Calculated properties

With r2SCAN+rVV10, we obtain for Nb5S2 in I4/mmm (remark: metallic, and in good metals electrons carry most of the heat) a B/G of 3.18, a longitudinal sound velocity v_L of 4.63 km/s, a transverse elastic wave velocity v_t of 2.18 km/s, a mean sound velocity v_m of 2.45 km/s, a Debye temp. of 283 K and a minimum phonon thermal conductivity of 0.75 W/(m·K).
Calculations on MgZr2O5 in Cmcm with DFT (r2SCAN) yield a B/G of 2.44, a longitudinal sound velocity v_L of 7.34 km/s, a transverse elastic wave velocity v_t of 3.78 km/s, a mean sound velocity v_m of 4.23 km/s, a Debye temp. of 529 K and a minimum phonon thermal conductivity of 1.5 W/(m·K).
Calculations on La3AlTiS7 in No. 173 with DFT (r2SCAN) yield a B/G of 1.96, a longitudinal sound velocity v_L of 4.83 km/s, a transverse elastic wave velocity v_t of 2.66 km/s, a mean sound velocity v_m of 2.96 km/s, a Debye temp. of 309 K and a minimum phonon thermal conductivity of 0.69 W/(m·K).
Calculations on Y2RhAs in No. 38 with DFT (r2SCAN) (remark: metallic, and in good metals electrons carry most of the heat) yield a B/G of 2.07, a longitudinal sound velocity v_L of 4.92 km/s, a transverse elastic wave velocity v_t of 2.67 km/s, a mean sound velocity v_m of 2.98 km/s, a Debye temp. of 317 K and a minimum phonon thermal conductivity of 0.73 W/(m·K).
With DFT (r2SCAN), we obtain for Au2CuIn in No. 59 (remark: metallic, and in good metals electrons carry most of the heat) a B/G of 7.54, a longitudinal sound velocity v_L of 3.20 km/s, a transverse elastic wave velocity v_t of 1.07 km/s, a mean sound velocity v_m of 1.22 km/s, a Debye temp. of 142 K and a minimum phonon thermal conductivity of 0.45 W/(m·K).
Calculations on Zr3Cu2Al7 in No. 166 with DFT (r2SCAN) (remark: metallic, and in good metals electrons carry most of the heat) yield a B/G of 1.38, a longitudinal sound velocity v_L of 7.03 km/s, a transverse elastic wave velocity v_t of 4.27 km/s, a mean sound velocity v_m of 4.72 km/s, a Debye temp. of 553 K and a minimum phonon thermal conductivity of 1.3 W/(m·K).
With DFT (r2SCAN), we obtain for EuNi4B in No. 191 (remark: metallic, and in good metals electrons carry most of the heat) a B/G of 2.15, a longitudinal sound velocity v_L of 5.28 km/s, a transverse elastic wave velocity v_t of 2.83 km/s, a mean sound velocity v_m of 3.16 km/s, a Debye temp. of 405 K and a minimum phonon thermal conductivity of 1.1 W/(m·K).
With r2SCAN+U, we obtain for WP2O7 in No. 4 a B/G of 1.97, a longitudinal sound velocity v_L of 5.19 km/s, a transverse elastic wave velocity v_t of 2.85 km/s, a mean sound velocity v_m of 3.18 km/s, a Debye temp. of 394 K and a minimum phonon thermal conductivity of 1.1 W/(m·K).
Calculations on BaTa2O3(PO4)2 in No. 166 with DFT (r2SCAN) yield a B/G of 1.59, a longitudinal sound velocity v_L of 5.57 km/s, a transverse elastic wave velocity v_t of 3.26 km/s, a mean sound velocity v_m of 3.61 km/s, a Debye temp. of 439 K and a minimum phonon thermal conductivity of 1.1 W/(m·K).
With DFT (r2SCAN), we obtain for SrPdAuGa2 in No. 129 (remark: metallic, and in good metals electrons carry most of the heat) a B/G of 4.28, a longitudinal sound velocity v_L of 3.57 km/s, a transverse elastic wave velocity v_t of 1.51 km/s, a mean sound velocity v_m of 1.70 km/s, a Debye temp. of 185 K and a minimum phonon thermal conductivity of 0.49 W/(m·K).
With DFT (r2SCAN), we obtain for MnCoNiGa in F-43m (remark: metallic, and in good metals electrons carry most of the heat) a B/G of 1.88, a longitudinal sound velocity v_L of 6.01 km/s, a transverse elastic wave velocity v_t of 3.35 km/s, a mean sound velocity v_m of 3.73 km/s, a Debye temp. of 488 K and a minimum phonon thermal conductivity of 1.4 W/(m·K).
With DFT (r2SCAN), we obtain for Y2VO4(PO4) in No. 119 a B/G of 2.51, a longitudinal sound velocity v_L of 7.17 km/s, a transverse elastic wave velocity v_t of 3.66 km/s, a mean sound velocity v_m of 4.10 km/s, a Debye temp. of 523 K and a minimum phonon thermal conductivity of 1.5 W/(m·K).
With DFT (r2SCAN), we obtain for Li2ZnSiO4 in Pmn21 a B/G of 1.95, a longitudinal sound velocity v_L of 7.00 km/s, a transverse elastic wave velocity v_t of 3.86 km/s, a mean sound velocity v_m of 4.30 km/s, a Debye temp. of 593 K and a minimum phonon thermal conductivity of 1.8 W/(m·K).
Calculations on CuMg2IrO6 in No. 14 with DFT (r2SCAN) yield a B/G of 2.13, a longitudinal sound velocity v_L of 5.77 km/s, a transverse elastic wave velocity v_t of 3.10 km/s, a mean sound velocity v_m of 3.46 km/s, a Debye temp. of 473 K and a minimum phonon thermal conductivity of 1.4 W/(m·K).
Calculations on NbAuZn in No. 107 with DFT (r2SCAN) (remark: metallic, and in good metals electrons carry most of the heat) yield a B/G of 2.45, a longitudinal sound velocity v_L of 4.54 km/s, a transverse elastic wave velocity v_t of 2.34 km/s, a mean sound velocity v_m of 2.62 km/s, a Debye temp. of 307 K and a minimum phonon thermal conductivity of 0.80 W/(m·K).
With DFT (r2SCAN), we obtain for CaRhPtGa2 in No. 129 (remark: metallic, and in good metals electrons carry most of the heat) a B/G of 3.99, a longitudinal sound velocity v_L of 4.23 km/s, a transverse elastic wave velocity v_t of 1.83 km/s, a mean sound velocity v_m of 2.07 km/s, a Debye temp. of 233 K and a minimum phonon thermal conductivity of 0.63 W/(m·K).
With DFT (r2SCAN), we obtain for TaP in I41md (remark: metallic, and in good metals electrons carry most of the heat) a B/G of 1.68, a longitudinal sound velocity v_L of 5.87 km/s, a transverse elastic wave velocity v_t of 3.38 km/s, a mean sound velocity v_m of 3.76 km/s, a Debye temp. of 446 K and a minimum phonon thermal conductivity of 1.1 W/(m·K).
Calculations on ScIr5Al4 in P4/mmm with DFT (r2SCAN) (remark: metallic, and in good metals electrons carry most of the heat) yield a B/G of 2.04, a longitudinal sound velocity v_L of 5.35 km/s, a transverse elastic wave velocity v_t of 2.91 km/s, a mean sound velocity v_m of 3.25 km/s, a Debye temp. of 401 K and a minimum phonon thermal conductivity of 1.1 W/(m·K).
With DFT (r2SCAN), we obtain for Ba2CuGa3 in No. 25 (remark: metallic, and in good metals electrons carry most of the heat) a B/G of 2.05, a longitudinal sound velocity v_L of 3.53 km/s, a transverse elastic wave velocity v_t of 1.92 km/s, a mean sound velocity v_m of 2.14 km/s, a Debye temp. of 210 K and a minimum phonon thermal conductivity of 0.45 W/(m·K).
Calculations on Zr2IrZn in No. 38 with DFT (r2SCAN) (remark: metallic, and in good metals electrons carry most of the heat) yield a B/G of 2.83, a longitudinal sound velocity v_L of 4.74 km/s, a transverse elastic wave velocity v_t of 2.33 km/s, a mean sound velocity v_m of 2.61 km/s, a Debye temp. of 293 K and a minimum phonon thermal conductivity of 0.74 W/(m·K).
With DFT (r2SCAN), we obtain for CaPt2Zn in R-3m (remark: metallic, and in good metals electrons carry most of the heat) a B/G of 2.29, a longitudinal sound velocity v_L of 4.28 km/s, a transverse elastic wave velocity v_t of 2.25 km/s, a mean sound velocity v_m of 2.51 km/s, a Debye temp. of 286 K and a minimum phonon thermal conductivity of 0.71 W/(m·K).
Calculations on TiTaRu2 in No. 123 with DFT (r2SCAN) (remark: metallic, and in good metals electrons carry most of the heat) yield a B/G of 2.82, a longitudinal sound velocity v_L of 5.53 km/s, a transverse elastic wave velocity v_t of 2.71 km/s, a mean sound velocity v_m of 3.05 km/s, a Debye temp. of 367 K and a minimum phonon thermal conductivity of 1.0 W/(m·K).
With DFT (r2SCAN), we obtain for Ti4MnCo in No. 123 (remark: metallic, and in good metals electrons carry most of the heat) a B/G of 1.78, a longitudinal sound velocity v_L of 5.93 km/s, a transverse elastic wave velocity v_t of 3.36 km/s, a mean sound velocity v_m of 3.74 km/s, a Debye temp. of 448 K and a minimum phonon thermal conductivity of 1.1 W/(m·K).
Calculations on Fe2Rh4ZnGa in No. 123 with DFT (r2SCAN) (remark: metallic, and in good metals electrons carry most of the heat) yield a B/G of 2.03, a longitudinal sound velocity v_L of 5.92 km/s, a transverse elastic wave velocity v_t of 3.23 km/s, a mean sound velocity v_m of 3.60 km/s, a Debye temp. of 452 K and a minimum phonon thermal conductivity of 1.2 W/(m·K).